First-principles data

MACE-MPA-0 (machine-learned potential) run on Sn4STe3 in Pm finished: mean atomic volume = 31.9 Å³/atom